Relaxed structures from a DFT study of these cases:
- an O vacancy with added NH near the interface of SiO2 on Si(001) (model 2)
- an O vacancy near the interface of SiO2 on Si(001) (model 2)

They can include metastable forms and reference structures, such as a clean host or a free molecule. Learned potentials proposed many of the starting structures, and made any amorphous part.

A periodic cell (H7NO83Si167), relaxed in r2SCAN:
258
Lattice="12.1738 0 0 0 12.1738 0 0.0833 -0.0539 29.9199" pbc="T T T"
H 12.122 8.192 0.053
Si 9.068 6.958 0.208
Si 7.024 10.755 0.536
Si 4.097 5.254 0.671
O 7.852 7.946 0.655
Si 0.933 0.416 0.811
O 8.599 5.589 0.934
H 3.525 1.236 1.119
Si 10.056 3.016 1.085
O 3.856 6.806 1.055
Si 11.164 7.764 1.088
O 2.043 11.43 1.137
Si 4.91 1.766 1.219
Si 0.019 4.103 1.217
Si 10.907 11.65 1.251
Si 7.315 8.851 1.934
O 2.985 9.108 1.881
Si 6.146 0.06 2.21
Si 8.732 4.597 2.231
Si 1.132 2.341 2.292
Si 4.733 3.764 2.37
Si 3.537 7.658 2.412
Si 2.512 10.572 2.449
Si 9.919 1.157 2.475
Si 12.053 6.075 2.459
Si 10.992 9.663 2.46
Si 6.737 4.278 3.531
Si 5.588 8.005 3.5
Si 7.93 0.666 3.631
Si 9.031 9.193 3.615
Si 4.352 11.502 3.61
Si 2.954 3.009 3.677
Si 1.794 6.681 3.701
Si 10.274 5.463 3.818
Si 0.636 10.229 3.823
Si 11.646 1.817 3.869
Si 6.13 6.131 4.891
Si 3.678 1.168 4.971
Si 7.31 2.483 4.984
Si 2.392 4.843 5.047
Si 9.639 7.355 5.039
Si 4.939 9.718 5.01
Si 8.492 10.998 5.012
Si 0.049 12.111 5.124
Si 10.974 3.66 5.154
Si 1.221 8.436 5.164
Si 5.489 1.834 6.343
Si 4.293 5.483 6.303
Si 1.896 0.566 6.413
Si 9.114 3.037 6.42
Si 7.857 6.706 6.399
Si 11.502 7.891 6.429
Si 3.105 9.097 6.397
Si 6.705 10.363 6.398
Si 10.337 11.542 6.397
Si 0.619 4.274 6.482
Si 6.1 0.017 7.73
Si 4.885 3.662 7.71
Si 3.683 7.275 7.74
Si 9.743 1.196 7.756
Si 1.254 2.401 7.766
Si 8.504 4.876 7.759
Si 12.146 6.092 7.814
Si 7.281 8.533 7.762
Si 10.938 9.731 7.777
Si 2.487 10.923 7.768
Si 7.926 0.584 9.104
Si 11.588 1.779 9.113
Si 3.073 3.039 9.11
Si 6.692 4.25 9.119
Si 10.322 5.462 9.149
Si 1.838 6.716 9.116
Si 5.468 7.92 9.127
Si 9.109 9.12 9.12
Si 0.624 10.334 9.107
Si 4.298 11.578 9.111
Si 3.674 1.205 10.487
Si 7.296 2.389 10.457
Si 10.949 3.6 10.459
Si 2.449 4.875 10.451
Si 6.103 6.1 10.469
Si 9.729 7.317 10.485
Si 1.232 8.538 10.499
Si 4.88 9.766 10.481
Si 8.529 10.946 10.487
Si 12.2 12.134 10.504
Si 9.123 2.958 11.807
Si 0.609 4.249 11.78
Si 4.281 5.482 11.812
Si 7.914 6.727 11.847
Si 11.551 7.938 11.845
Si 3.054 9.199 11.85
Si 6.7 10.371 11.845
Si 1.865 0.566 11.869
Si 5.494 1.79 11.858
Si 10.369 11.499 11.862
Si 1.255 2.441 13.132
Si 8.502 4.82 13.087
Si 12.131 6.07 13.12
Si 3.702 7.351 13.116
Si 9.716 1.129 13.2
Si 4.918 3.652 13.168
Si 7.359 8.598 13.215
Si 10.989 9.719 13.316
Si 2.438 10.946 13.346
Si 6.036 12.132 13.268
Si 1.816 6.761 14.347
Si 11.603 1.785 14.436
Si 3.094 3.034 14.487
Si 6.75 4.255 14.534
Si 10.277 5.42 14.451
Si 5.524 7.956 14.503
Si 7.881 0.515 14.596
Si 9.149 9.156 14.696
Si 0.607 10.342 14.763
Si 4.265 11.511 14.757
Si 2.591 5.011 15.633
Si 10.981 3.592 15.758
Si 6.36 6.198 15.811
Si 7.419 2.434 15.866
Si 9.414 7.102 15.862
Si 12.156 0.141 16.009
Si 3.658 1.294 15.98
Si 1.167 8.341 15.969
Si 4.864 9.566 16.107
Si 8.499 10.973 16.145
O 7.878 6.648 16.427
Si 0.671 4.476 16.843
Si 4.237 6.026 17.032
Si 11.501 7.252 17.121
Si 10.111 0.262 17.235
Si 5.576 1.975 17.205
Si 9.379 2.594 17.204
Si 3.22 8.218 17.285
Si 1.776 0.912 17.368
Si 6.761 9.938 17.524
O 12.146 5.807 17.568
O 5.357 3.332 18.078
H 2.16 11.938 18.228
O 5.998 0.826 18.266
Si 1.442 3.031 18.472
O 11.337 8.017 18.54
O 9.179 3.343 18.681
Si 4.277 4.374 18.691
O 3.003 8.536 18.889
O 2.914 3.549 19.004
Si 6.037 11.572 19.009
O 9.907 10.133 19.143
Si 7.273 8.367 19.336
H 11.91 4.152 19.386
O 8.826 7.819 19.411
Si 10.498 11.624 19.379
O 6.242 7.101 19.482
Si 10.236 8.613 19.539
O 4.559 11.287 19.62
N 0.238 3.313 19.67
O 12.069 11.614 19.833
O 4.867 4.914 20.097
O 7.084 11.656 20.248
Si 8.862 3.187 20.271
O 7.852 1.95 20.487
Si 2.927 8.314 20.493
O 9.661 0.063 20.629
Si 5.365 6.348 20.643
H 7.053 9.18 20.553
O 2.357 -0.011 20.746
O 8.176 4.498 20.939
O 1.423 7.891 20.909
Si 8.127 0.444 21.012
O 4.052 7.245 20.979
O 10.954 8.646 20.977
Si 3.671 11.232 20.964
O 10.214 2.878 21.101
Si 0.779 12.111 21.109
Si 11.831 2.83 21.19
O 3.229 9.709 21.238
O 0.265 1.39 21.567
Si 12.19 7.902 21.712
O 11.71 6.362 21.817
O 6.288 6.008 21.938
O 4.559 11.711 22.218
Si 7.318 4.796 22.296
O 0.644 11.072 22.315
O 12.219 3.826 22.398
H 7.958 0.322 22.461
O 6.57 3.424 22.75
Si 11.99 5.296 22.991
O 0.142 8.665 23.145
Si 12.223 10.237 23.545
O 8.253 5.23 23.552
O 4.966 1.572 23.744
O 1.152 5.802 23.724
Si 4.596 0.007 23.76
O 10.701 10.747 23.776
Si 6.109 2.642 24.093
O 10.804 5.369 24.07
O 3.138 11.918 24.41
Si 9.41 4.81 24.613
O 5.703 11.393 24.619
O 9.55 3.195 24.722
O 7.336 1.855 24.818
O 8.202 10.653 24.765
O 0.954 10.507 24.869
O 3.246 5.229 25.007
O 5.63 6.345 24.969
O 6.327 8.878 24.957
Si 9.724 11.106 25.015
O 5.487 3.736 25.096
O 9.672 0.55 25.215
Si 1.663 5.414 25.192
Si 6.726 10.394 25.346
Si 8.84 1.928 25.429
Si 4.749 5.097 25.505
Si 2.379 10.987 25.484
O 0.982 3.989 25.607
Si 6.042 7.606 25.893
O 3.3 9.714 25.875
O 9.156 5.468 26.071
O 1.294 6.63 26.201
O 10.304 10.193 26.216
O 2.916 2.465 26.554
O 0.45 1.565 26.812
Si 1.38 2.918 26.764
O 7.359 7.265 26.765
O 4.832 7.909 26.92
O 2.148 11.765 26.879
O 8.772 2.239 27.012
O 6.671 10.546 26.977
O 4.722 5.163 27.122
H 3.625 2.646 27.181
Si 8.26 6.032 27.289
Si 3.718 9.008 27.281
O 12.01 8.508 27.487
Si 1.088 7.441 27.589
Si 11.123 9.882 27.562
Si 0.899 0.239 27.666
O 7.296 4.816 27.778
O 12.004 11.216 27.847
O 2.413 8.316 27.938
O 5.419 2.921 28.083
O 1.139 3.698 28.144
Si 5.76 4.513 28.16
O 5.499 0.3 28.262
O 4.413 10.062 28.309
Si 5.829 10.873 28.352
O 9.28 0.16 28.487
Si 8.873 1.729 28.526
O 9.157 6.589 28.523
O 0.913 6.287 28.732
O 9.998 9.793 28.752
Si 5.859 1.678 29.041
O 1.271 0.751 29.161
O 7.454 1.828 29.287
Si 1.304 4.795 29.297
O 9.874 2.655 29.394
O 5.483 5.13 29.618
Si 9.389 11.101 29.576
O 2.874 4.726 29.753

A periodic cell (H7NO83Si167, charge +1, net moment 1 μB), relaxed in r2SCAN:
258
Lattice="12.1738 0 0 0 12.1738 0 0.0833 -0.0539 29.9199" pbc="T T T"
H 12.135 8.196 0.054
Si 9.074 6.958 0.199
Si 7.026 10.759 0.522
Si 4.107 5.259 0.662
O 7.862 7.948 0.655
Si 0.939 0.418 0.803
O 8.607 5.591 0.931
H 3.532 1.239 1.119
Si 10.065 3.017 1.077
O 3.871 6.811 1.059
Si 11.171 7.764 1.079
O 2.045 11.431 1.14
Si 4.918 1.769 1.208
Si 0.028 4.103 1.205
Si 10.911 11.653 1.244
Si 7.32 8.858 1.923
O 2.987 9.108 1.891
Si 6.153 0.061 2.199
Si 8.74 4.597 2.224
Si 1.139 2.343 2.285
Si 4.743 3.766 2.36
Si 12.06 6.074 2.45
Si 3.546 7.659 2.411
Si 2.515 10.575 2.449
Si 9.924 1.156 2.471
Si 10.995 9.662 2.452
Si 6.744 4.278 3.524
Si 5.599 8.008 3.503
Si 7.935 0.668 3.626
Si 9.034 9.196 3.614
Si 4.362 11.506 3.607
Si 2.964 3.01 3.667
Si 1.796 6.677 3.699
Si 10.282 5.463 3.813
Si 0.632 10.23 3.823
Si 11.652 1.821 3.862
Si 6.14 6.131 4.885
Si 3.686 1.17 4.967
Si 7.316 2.484 4.98
Si 2.404 4.84 5.041
Si 9.646 7.355 5.031
Si 4.945 9.72 5.005
Si 8.496 11 5.009
Si 10.984 3.662 5.15
Si 0.052 12.113 5.121
Si 1.23 8.434 5.156
Si 5.496 1.838 6.339
Si 4.3 5.487 6.298
Si 1.903 0.573 6.406
Si 9.119 3.042 6.414
Si 7.862 6.711 6.397
Si 11.502 7.895 6.426
Si 3.107 9.101 6.395
Si 6.71 10.37 6.399
Si 10.341 11.547 6.398
Si 0.627 4.278 6.477
Si 6.103 0.021 7.731
Si 4.895 3.666 7.704
Si 3.69 7.276 7.735
Si 9.748 1.202 7.752
Si 1.264 2.405 7.761
Si 8.515 4.881 7.752
Si 12.159 6.097 7.807
Si 7.287 8.536 7.758
Si 10.944 9.733 7.774
Si 2.49 10.925 7.764
Si 7.932 0.593 9.101
Si 11.596 1.789 9.105
Si 3.081 3.048 9.103
Si 6.697 4.26 9.112
Si 10.327 5.472 9.143
Si 1.842 6.727 9.113
Si 5.468 7.929 9.124
Si 9.111 9.129 9.12
Si 0.631 10.343 9.105
Si 4.3 11.586 9.11
Si 7.303 2.401 10.45
Si 10.961 3.61 10.449
Si 2.459 4.882 10.443
Si 3.68 1.214 10.482
Si 6.114 6.109 10.461
Si 9.739 7.323 10.481
Si 1.239 8.544 10.498
Si 4.883 9.769 10.482
Si 8.534 10.954 10.484
Si 0.033 12.143 10.497
Si 9.129 2.972 11.799
Si 0.615 4.263 11.773
Si 4.284 5.495 11.805
Si 7.915 6.741 11.842
Si 11.556 7.954 11.841
Si 6.704 10.384 11.841
Si 1.871 0.58 11.861
Si 5.502 1.802 11.853
Si 3.053 9.213 11.854
Si 10.378 11.511 11.854
Si 1.264 2.453 13.123
Si 8.512 4.833 13.077
Si 12.139 6.081 13.111
Si 3.713 7.357 13.118
Si 9.726 1.141 13.188
Si 4.929 3.668 13.157
Si 7.37 8.609 13.212
Si 10.997 9.733 13.312
Si 2.442 10.962 13.344
Si 6.044 12.145 13.262
Si 1.813 6.781 14.346
Si 11.61 1.8 14.428
Si 10.283 5.437 14.442
Si 3.101 3.049 14.479
Si 6.755 4.271 14.528
Si 5.529 7.978 14.5
Si 7.893 0.529 14.586
Si 9.157 9.176 14.693
Si 0.612 10.363 14.759
Si 4.273 11.529 14.752
Si 2.613 5.029 15.622
Si 10.991 3.609 15.745
Si 6.375 6.216 15.803
Si 7.434 2.448 15.852
Si 9.425 7.119 15.855
Si 12.162 0.16 16.006
Si 3.668 1.311 15.972
Si 1.175 8.364 15.968
Si 4.874 9.589 16.104
Si 8.507 10.99 16.143
O 7.89 6.663 16.415
Si 0.681 4.491 16.829
Si 4.248 6.049 17.022
Si 11.51 7.271 17.117
Si 10.12 0.279 17.236
Si 5.591 1.991 17.196
Si 9.388 2.613 17.198
Si 3.23 8.241 17.281
Si 1.784 0.932 17.361
O 12.165 5.826 17.546
Si 6.77 9.955 17.522
O 5.384 3.359 18.053
H 2.177 11.963 18.222
O 6.007 0.843 18.257
Si 1.459 3.051 18.466
O 11.344 8.022 18.539
O 9.182 3.368 18.664
Si 4.3 4.39 18.677
O 3.014 8.55 18.881
O 2.94 3.556 18.974
Si 6.044 11.59 19.006
O 9.919 10.143 19.125
Si 7.281 8.381 19.336
H 11.967 4.215 19.405
O 8.833 7.832 19.402
Si 10.507 11.632 19.379
O 6.246 7.119 19.475
Si 10.243 8.626 19.536
O 4.566 11.303 19.61
N 0.267 3.351 19.666
O 12.08 11.624 19.821
O 4.882 4.929 20.082
O 7.095 11.671 20.239
Si 8.872 3.204 20.258
O 7.867 1.96 20.465
Si 2.935 8.327 20.489
H 7.063 9.199 20.549
O 9.669 0.066 20.627
Si 5.374 6.363 20.64
O 2.366 -0.002 20.733
O 8.186 4.509 20.933
O 1.428 7.909 20.894
Si 8.136 0.459 21.006
O 4.056 7.252 20.969
O 10.96 8.662 20.972
Si 3.682 11.245 20.959
O 10.229 2.888 21.072
Si 0.79 12.123 21.1
Si 11.845 2.849 21.178
O 3.244 9.72 21.23
O 0.278 1.407 21.541
Si 12.199 7.917 21.706
O 11.721 6.376 21.807
O 6.297 6.018 21.931
O 4.569 11.726 22.21
Si 7.326 4.805 22.291
O 0.65 11.09 22.309
O 12.221 3.84 22.39
H 7.961 0.345 22.455
O 6.575 3.433 22.739
Si 11.997 5.311 22.984
O 0.155 8.68 23.136
O 8.258 5.237 23.548
Si 12.231 10.251 23.539
O 4.974 1.582 23.741
O 1.159 5.813 23.718
Si 4.604 0.018 23.754
O 10.708 10.755 23.768
Si 6.118 2.652 24.086
O 10.809 5.385 24.06
O 3.146 11.926 24.403
Si 9.419 4.819 24.606
O 5.711 11.403 24.613
O 9.563 3.205 24.715
O 7.347 1.866 24.807
O 8.21 10.662 24.758
O 6.335 8.886 24.949
O 0.96 10.519 24.863
O 3.252 5.23 25
O 5.633 6.355 24.96
Si 9.732 11.115 25.008
O 5.5 3.746 25.091
O 9.682 0.559 25.209
Si 1.669 5.42 25.184
Si 6.734 10.402 25.335
Si 8.851 1.937 25.419
Si 4.755 5.105 25.496
Si 2.387 10.995 25.477
O 0.984 3.996 25.6
Si 6.049 7.614 25.884
O 3.305 9.72 25.868
O 9.166 5.474 26.065
O 1.303 6.634 26.196
O 10.312 10.203 26.21
O 2.921 2.465 26.539
O 0.455 1.571 26.809
Si 1.387 2.923 26.752
O 7.365 7.27 26.757
O 4.841 7.917 26.914
O 2.156 11.771 26.874
O 8.78 2.246 27.004
O 6.678 10.553 26.969
O 4.728 5.171 27.115
H 3.633 2.655 27.16
Si 8.266 6.038 27.279
Si 3.723 9.013 27.272
O 12.018 8.513 27.484
Si 1.096 7.447 27.581
Si 11.132 9.888 27.553
Si 0.907 0.245 27.658
O 7.305 4.821 27.773
O 12.01 11.222 27.847
O 2.421 8.321 27.933
O 5.424 2.929 28.078
O 1.155 3.703 28.136
Si 5.768 4.52 28.149
O 5.503 0.306 28.255
O 4.418 10.067 28.304
Si 5.83 10.879 28.336
O 9.286 0.164 28.483
Si 8.879 1.734 28.515
O 9.162 6.594 28.517
O 0.919 6.294 28.728
O 10.008 9.796 28.747
Si 5.867 1.685 29.028
O 1.279 0.754 29.158
O 7.461 1.832 29.281
Si 1.313 4.802 29.284
O 9.881 2.655 29.39
O 5.491 5.136 29.611
Si 9.395 11.102 29.563
O 2.878 4.736 29.757

A periodic cell (H7NO83Si167), relaxed in r2SCAN:
258
Lattice="12.1738 0 0 0 12.1738 0 0.0833 -0.0539 29.9199" pbc="T T T"
H 12.096 8.191 0.075
Si 9.064 6.952 0.255
Si 7.015 10.741 0.533
Si 4.058 5.222 0.697
O 7.837 7.937 0.672
Si 0.922 0.4 0.83
O 8.584 5.586 0.977
H 3.518 1.205 1.127
Si 10.048 3.002 1.105
O 3.794 6.771 1.074
Si 11.157 7.753 1.121
O 2.031 11.411 1.149
Si 4.899 1.74 1.237
Si 0.009 4.089 1.245
Si 10.897 11.629 1.257
Si 7.298 8.841 1.948
O 2.966 9.083 1.893
Si 6.138 0.032 2.219
Si 1.122 2.32 2.312
Si 8.72 4.573 2.255
Si 4.714 3.734 2.389
Si 3.512 7.634 2.43
Si 9.911 1.134 2.485
Si 12.043 6.058 2.486
Si 10.98 9.652 2.482
Si 2.5 10.55 2.459
Si 6.722 4.245 3.546
Si 5.571 7.978 3.505
Si 7.923 0.636 3.639
Si 9.017 9.17 3.628
Si 4.345 11.47 3.619
Si 2.943 2.975 3.7
Si 1.782 6.656 3.728
Si 10.264 5.435 3.839
Si 0.63 10.203 3.837
Si 11.637 1.786 3.883
Si 6.118 6.103 4.897
Si 3.671 1.131 4.986
Si 7.298 2.447 4.995
Si 9.627 7.329 5.05
Si 4.926 9.686 5.021
Si 8.483 10.971 5.024
Si 2.383 4.812 5.063
Si 0.047 12.08 5.137
Si 10.967 3.628 5.164
Si 1.212 8.41 5.182
Si 4.285 5.452 6.312
Si 1.894 0.525 6.43
Si 5.482 1.792 6.357
Si 9.107 2.999 6.422
Si 7.847 6.675 6.403
Si 11.492 7.856 6.438
Si 3.096 9.062 6.417
Si 6.697 10.328 6.405
Si 10.336 11.5 6.403
Si 0.612 4.233 6.494
Si 9.743 1.154 7.748
Si 4.88 3.628 7.711
Si 6.088 12.145 7.746
Si 1.25 2.36 7.776
Si 8.499 4.841 7.754
Si 12.14 6.054 7.817
Si 3.683 7.239 7.756
Si 7.278 8.501 7.766
Si 10.934 9.69 7.789
Si 2.477 10.882 7.793
Si 7.933 0.536 9.091
Si 11.582 1.73 9.113
Si 3.073 2.997 9.111
Si 6.69 4.215 9.11
Si 10.318 5.418 9.147
Si 1.832 6.671 9.12
Si 5.476 7.886 9.138
Si 9.108 9.071 9.128
Si 0.613 10.29 9.131
Si 4.292 11.519 9.139
Si 7.305 2.347 10.423
Si 10.945 3.553 10.448
Si 3.666 1.162 10.489
Si 2.452 4.831 10.45
Si 6.129 6.067 10.468
Si 9.734 7.265 10.492
Si 1.229 8.484 10.511
Si 4.88 9.706 10.522
Si 8.526 10.9 10.479
Si 12.17 12.092 10.523
Si 5.52 1.73 11.818
Si 9.112 2.92 11.788
Si 0.606 4.192 11.766
Si 4.303 5.446 11.785
Si 1.849 0.517 11.863
Si 7.938 6.67 11.871
Si 11.551 7.885 11.854
Si 3.046 9.106 11.885
Si 6.724 10.324 11.858
Si 10.329 11.46 11.89
Si 1.23 2.386 13.129
Si 4.982 3.612 13.084
Si 8.549 4.761 13.114
Si 12.149 6.008 13.113
Si 9.629 1.104 13.206
Si 3.716 7.252 13.168
Si 7.405 8.554 13.227
Si 10.975 9.666 13.32
Si 2.418 10.886 13.324
Si 6.04 12.092 13.259
Si 11.523 1.733 14.404
Si 3.172 2.975 14.357
Si 1.824 6.6 14.391
Si 6.762 4.219 14.519
Si 10.339 5.361 14.48
Si 5.568 7.929 14.5
Si 7.794 0.546 14.675
Si 0.6 10.273 14.741
Si 4.261 11.434 14.699
Si 9.177 9.1 14.754
Si 2.616 4.814 15.651
Si 3.642 1.219 15.842
Si 10.982 3.523 15.804
Si 6.433 6.172 15.774
Si 9.505 7.014 15.921
Si 1.229 8.271 15.912
Si 12.081 0.066 15.959
Si 7.253 2.471 16.009
Si 4.893 9.554 16.08
Si 8.488 10.968 16.152
O 7.943 6.572 16.433
Si 0.939 3.543 16.79
Si 4.299 6.03 16.914
Si 1.614 1.282 17.013
Si 9.31 2.583 17.216
Si 11.642 7.326 17.216
Si 3.265 8.194 17.217
Si 10.08 0.251 17.254
Si 5.274 2.039 17.311
Si 6.741 10.012 17.523
O 4.498 3.177 18.212
O 0.234 6.206 18.16
O 11.266 8.566 18.206
H 1.824 0.947 18.441
O 5.82 0.928 18.36
O 9.136 3.341 18.69
Si 4.029 4.658 18.726
Si 0.897 4.775 18.68
O 3.035 8.477 18.826
Si 5.969 11.634 19.016
O 2.462 4.798 19.201
O 8.886 7.861 19.216
Si 7.333 8.43 19.288
Si 10.224 8.764 19.41
O 9.717 10.278 19.391
O 6.307 7.171 19.475
Si 10.412 11.739 19.459
O 4.521 11.214 19.617
O 11.983 11.715 19.906
N 12.045 4.337 19.952
O 4.938 4.995 20.03
H 11.351 5.072 20.058
O 7.023 11.744 20.248
Si 8.816 3.235 20.28
Si 2.926 8.289 20.432
O 7.737 2.061 20.527
H 7.221 9.219 20.535
Si 5.425 6.417 20.627
O 2.334 0.048 20.663
O 9.584 0.264 20.664
O 1.455 7.732 20.825
O 11.029 8.557 20.769
O 8.19 4.585 20.932
Si 3.585 11.224 20.929
Si 0.769 0.245 21.021
Si 8.029 0.551 21.035
O 4.124 7.33 20.968
O 0.442 1.831 21.062
O 10.16 2.892 21.111
Si 11.751 3.191 21.17
O 3.044 9.724 21.164
Si 0.073 7.974 21.637
O 6.319 6.072 21.942
O 11.665 6.522 22.038
O 4.458 11.659 22.212
Si 7.358 4.872 22.309
O 0.541 11.689 22.438
H 7.841 0.398 22.479
O 12.032 3.902 22.595
O 6.611 3.51 22.786
O 0.3 9.03 22.846
Si 11.963 5.409 23.159
Si 0.078 10.522 23.446
O 8.336 5.3 23.534
O 5.059 1.552 23.647
Si 4.613 0.006 23.73
O 10.684 10.796 23.746
O 1.194 5.845 23.791
Si 6.145 2.654 24.08
O 10.833 5.507 24.294
O 3.186 12.017 24.47
O 5.713 11.349 24.56
Si 9.414 4.875 24.676
O 7.372 1.878 24.811
O 9.563 3.258 24.76
O 0.963 10.647 24.805
O 8.217 10.689 24.766
O 3.298 5.257 25.031
O 5.72 6.302 25.006
O 6.391 8.853 24.975
Si 9.739 11.145 25.01
O 5.467 3.687 25.114
O 9.7 0.59 25.224
Si 1.717 5.419 25.243
Si 6.744 10.391 25.331
Si 8.866 1.966 25.442
Si 4.794 5.08 25.531
Si 2.381 11.059 25.482
O 1.047 3.98 25.617
Si 6.048 7.599 25.92
O 3.253 9.745 25.852
O 9.059 5.499 26.118
O 10.333 10.222 26.197
O 1.33 6.612 26.268
O 2.91 2.45 26.686
O 0.441 1.573 26.833
Si 1.373 2.925 26.809
O 4.763 7.907 26.845
O 7.295 7.285 26.902
O 2.144 11.782 26.904
O 8.773 2.253 27.029
O 6.67 10.565 26.957
O 4.752 5.157 27.147
Si 3.688 9.029 27.249
H 3.625 2.697 27.282
Si 8.221 6.048 27.372
O 12.003 8.508 27.493
Si 1.089 7.454 27.63
Si 11.122 9.889 27.557
Si 0.892 0.248 27.688
O 7.3 4.807 27.875
O 12.004 11.217 27.867
O 2.4 8.357 27.953
O 5.407 2.918 28.123
O 1.05 3.737 28.154
Si 5.757 4.505 28.213
O 5.501 0.298 28.267
O 4.42 10.059 28.275
Si 5.831 10.871 28.338
O 9.274 0.161 28.495
Si 8.87 1.731 28.539
O 9.168 6.589 28.571
O 9.982 9.794 28.732
O 0.923 6.315 28.792
Si 5.856 1.666 29.063
O 1.257 0.757 29.186
O 7.45 1.825 29.303
Si 1.278 4.801 29.325
O 9.872 2.649 29.413
Si 9.38 11.092 29.573
O 5.457 5.124 29.663
O 2.856 4.681 29.751
